compound; symmetry; system; functional; remark; result
a-InGaZnO4 (cooling rate 3 K/ps); -; O atom (bonded to 2 In and 1 Zn at 1.94 to 2.10 Å) (the higher in coupling of 2 such), defect-free, quenched sample 3; r2SCAN with semicore states; "such values missed their lab check; a learned potential made the glass"; oxygen-17 quadrupolar coupling C_Q 5.79 MHz
reaction Co(tmeda)Cl2(g) + Si3H8(g) → CoSi2(s) + tmeda(g) + SiCl2(g) + 4 H2(g); -; tmeda: tetramethylethylenediamine; ωB97M(2) with measured sublimation enthalpies and rev-vdW-DF2's formation energy of the solid; the same calculation in ωB97M-V missed its lab check; heat of reaction at 298 K (ΔH) -0.60 eV
missing oxygen atom near the interface of o-Hf0.5Zr0.5O2(100) on a-SiO2; -; 0.7 Å into the amorphous SiO2 from interface 2, at a site bonded to 1 Hf + 1 Si, Fermi level at the VBM of orthorhombic Hf0.5Zr0.5O2, against O2 molecules; HISS; "one site in one model; includes a wider rearrangement of the stack; not checked against measurements"; ΔH_f (q = 0) 4.62 eV
the transition state of the gas-phase reaction WCl5 + SiF(OSiH3)3 → WCl4F + SiCl(OSiH3)3; -; "doublet path; second reactant: a molecular model of a fluoride; surface modeled: silica"; ωB97X-D3(BJ); -; "imag. freq. (abs. value) 126 1/cm; Hirshfeld partial charge summed over the first reactant's atoms 0.06 e; sum of atomic spin populations over the first reactant 0.99"
methyl-terminated amorphous SiO2 with residual OH (2.8 Si-CH3 and 1.4 OH per nm²), a model of SiOCH; -; reaction O-H* + B2H6 → O-BH2* + BH3* + H2 (with further changes of bonds), 1.45 nm² cell, gas at 10 Pa; transition-state theory on r2SCAN+rVV10; "this method missed its lab check on sticking probabilities; one patch of a glass that a learned potential made; other bonds change too; the slab may have a lower form"; "activation energy for reaction out of the adsorbed state from the Arrhenius equation at 250 °C 1.07 eV; base-10 logarithm of the Arrhenius A factor for reaction from the adsorbed precursor state in s⁻¹ at 250 °C 11.7; log10 k_fwd (k_fwd in s⁻¹, adsorbed reactant) at 250 °C 1.4; log10(k_rev/s⁻¹) at 250 °C 3.7; log10 of the reactive sticking probability at 250 °C -10.7"
bare Ru(0001); -; "reaction [C6H5N]H* + Ru(EtCp)(dmpd) → [C6H5N]Ru(EtCp)* + Hdmpd (Ru(EtCp)(dmpd) = (2,4-dimethylpentadienyl)(ethylcyclopentadienyl)ruthenium) at a full inhibitor layer of aniline (bound by aniline → C6H6N* + ½ H2; 1.9 per nm²), 1.57 nm² cell"; r2SCAN+rVV10; not checked against measurements; "apparent activation energy relative to the separated reactants 1.06 eV; surface reaction barrier starting from the adsorbed state 2.15 eV; ΔE_r for forming the adsorbed products from the non-interacting reactants 0.54 eV; ΔE_rxn (separated reactants → separated products) -0.93 eV"
gas-phase reaction GaHBr2 → GaBr2 + H; -; -; PBE0-D3(BJ); not checked against measurements; "bond dissociation energy at 298 K (as an enthalpy) 300.0 kJ mol⁻¹; reaction entropy ΔS_r (298 K, 1 bar) 117 J/(mol K)"
gaseous AsOBr3⁺; -; doublet, cation of: tribromooxoarsenic; ωB97X-D3(BJ); -; "Hirshfeld charge on As 0.49 e; Hirshfeld charge on O -0.05 e; least positive Hirshfeld partial charge among the bromine atoms 0.18 e; highest q_Hirshfeld among the Br atoms 0.20 e; Hirshfeld ρ_s(As) 0.03; Hirshfeld ρ_s(O) 0.89"
H interstitial near the amorphous Al2O3/amorphous InGa3Zn2O8 interface; -; 1.3 Å into the amorphous InGa3Zn2O8 from interface 2, bonded to 1 O at charge +1, bonded to 1 Ga + 1 In at charge -1; TASK; "one site in one model; shallow levels aren't counted"; stable defect charge from VBM to CBM of amorphous InGa3Zn2O8 1 e
O dangling bond (backed by one Hf) near the interface of amorphous HfO2 on monolayer WS2; -; 2.0 Å into the amorphous HfO2 from interface 1; HSE06+D3(BJ); "one site in one model; this method missed its lab check"; "CTL (+1/-1) referenced to the VBM of single-layer WS2 0.44 eV; transition level below conduction band of monolayer WS2 (+1/-1) 1.63 eV; thermodynamic transition level ε(+1/-1) relative to the valence band maximum of amorphous HfO2 1.71 eV; E_C − E_t (+1/-1, a-HfO2) 3.84 eV"
wurtzite AlN with Gd on 33.3% of the cation sites; -; (0001) film at -3% biaxial strain, one quasi-random Al32Gd16N48 cell, single domain; DFT (LDA); not checked against measurements; "elastic tensor component C11 241 GPa; elastic tensor component C12 133 GPa; elastic tensor component C13 132 GPa; elastic tensor component C33 286 GPa; elastic tensor component C44 42 GPa"
alpha-Al2O3; R-3c; O-site Se, net spin 1 μB at charge +3 and 0 μB at charge +2, in a metastable form at charge +3 and +2; DD-r2SCAN; one charge is never the lowest (negative U); "(3+/2+) charge transition level above the VBM 3.58 eV; (3+/2+) charge transition level below the CBM 6.56 eV"